Crystal	Symmetry	experiment	Theory	T_m [K]
rock-salt BaS	#225	melting point 2205 °C	DFT (r2SCAN)	2391